Q: What does r2SCAN meta-GGA give for V_As^0 (next to 4 Hf and 2 Mo) in HfMoAs2 in #44 (36-atom cell, from the pure elements) (remark: doubtful: it includes the strain energy of another functional's geometry)?
A: The formation energy is 3.46 eV.

Q: What does GGA-PBE give for V_W^0 in HfWC in #156 (27-atom cell, from the pure elements) (remark: doubtful: it includes the strain energy of another functional's geometry)?
A: The formation energy is 4.01 eV.

Task: estimate the GGA-PBEsol result for V_Ge^0 (site 2 of 2) in ordered Cd0.5Zn0.5GeO3 in #146 (40-atom cell, from the pure elements).
Answer: formation energy 10.24 eV

Q: What does GGA-PBE give for a neutral Ge-on-Sn antisite (site 2 of 2) in SnGe2 in P3m1 (24-atom cell, Sn-rich)?
A: The formation energy is -0.06 eV.

Task: estimate the GGA-PBE result for a neutral P-on-Ga antisite (site 3 of 3) in AlGa3B2P6 in Pm (24-atom cell, from the pure elements).
Answer: formation energy 2.02 eV

Task: estimate the PET-OMat-S (machine-learned potential) result for V_Hf^0 (site 1 of 4) in Hf4N3 in #160 (28-atom cell, Hf-rich).
Answer: formation energy 3.05 eV

Q: What does DFT-LDA give for V_Bi^0 (site 2 of 4) in Bi2Se in #164 (36-atom cell, Se-rich)?
A: The formation energy is 1.72 eV.

Task: estimate the r2SCAN meta-GGA result for a neutral Sb vacancy (site 1 of 2) in In5P2AsSb2 in P1 (30-atom cell, from the pure elements).
Answer: formation energy 2.38 eV